ωB97M-V//ωB97X-D3(BJ) predicts that the gas-phase dissociation BO2⁺ → BO⁺ + O (remark: not checked against measurements) has a dissociation energy D_0 of 5.66 eV.
ωB97M-V//ωB97X-D3(BJ) predicts that the gas-phase dissociation MoO2Cl2(OMe2)⁺ (in loosely held pieces) → MoO2Cl(OMe2) + Cl⁺ (remark: not checked against measurements) has a dissociation energy D_0 of 6.58 eV.
ωB97M-V//ωB97X-D3(BJ) predicts that TiF⁺ formation via neutral loss of OH from TiF(OH)⁺ in the gas phase (remark: not checked against measurements; unsure, as CCSD(T) disagrees) has a dissociation energy D_0 of 4.77 eV.
ωB97M-V//ωB97X-D3(BJ) predicts that the gas-phase dissociation Ta(NtBu)(NMe2)3⁻ → Ta(NMe2)3 + NtBu⁻ (remark: not checked against measurements; the ion is at best metastable) has a dissociation energy D_0 of 5.54 eV.
ωB97M-V//ωB97X-D3(BJ) predicts that the gas-phase dissociation Zn(OH)(Me-amd)⁻ → Zn(Me-amd)⁻ (rearranged) + OH (Me-amd: N,N'-dimethylacetamidinato) (remark: not checked against measurements; the ion is at best metastable; a dipole-bound anion wouldn't show in this basis) has a dissociation energy D_0 of 2.61 eV.
ωB97M-V//ωB97X-D3(BJ) gives the OsO₂Cl⁺ + Cl dissociation pathway of isolated OsO₂Cl₂⁺ (remark: not checked against measurements) a dissociation energy D_0 of 2.55 eV.
ωB97M-V//ωB97X-D3(BJ) predicts that the gas-phase dissociation Fe(dmbd)(CO)2⁺ → Fe(dmbd)(CO)⁺ + CO (dmbd: 2,3-dimethylbutadiene) (remark: not checked against measurements; a ground state's spin is unsure) has a dissociation energy D_0 of 0.78 eV.
ωB97M-V//ωB97X-D3(BJ) predicts that the gas-phase dissociation SnH3Ph⁻ → SnH3⁻ + Ph (remark: not checked against measurements; the ion is at best metastable) has a dissociation energy D_0 of 1.14 eV.
ωB97M-V//ωB97X-D3(BJ) predicts that the gas-phase dissociation Ga(Me-amd)⁻ (rearranged) → Ga + Me-amd⁻ (Me-amd: N,N'-dimethylacetamidinato) (remark: not checked against measurements; the ion is at best metastable; a dipole-bound anion wouldn't show in this basis) has a dissociation energy D_0 of 1.66 eV.
ωB97M-V//ωB97X-D3(BJ) gives the gas-phase dissociation SbO(OH)⁻ → SbO + OH⁻ (remark: not checked against measurements) a dissociation energy D_0 of 3.30 eV.
ωB97M-V//ωB97X-D3(BJ) gives MnOF⁺ → F⁺ + MnO in the gas phase (remark: not checked against measurements; spin-contaminated) a dissociation energy D_0 of 11.98 eV.
ωB97M-V//ωB97X-D3(BJ) gives the gas-phase dissociation ZrF2(NMe2)⁻ → ZrF(NMe2)⁻ + F (remark: not checked against measurements) a dissociation energy D_0 of 6.86 eV.